[r2SCAN+rVV10] β-Fe4Se5: net magnetization = 0.00 μ_B/atom
[r2SCAN+rVV10] CuGaGeP3 (P222_1, #17): net magnetization = 0.00 μ_B/atom